Computed values

| compound | symmetry | system | method | result |
|---|---|---|---|---|
| Mg3Y2As4 | P-43m | +1.5% biaxial strain in the (001) plane | MACE-MPA-0 (machine-learned potential) | cell volume per atom 29.9 Å3/atom |
| MgSnN2 | P3m1 | - | PBE+D3(BJ) | bulk modulus 112 GPa |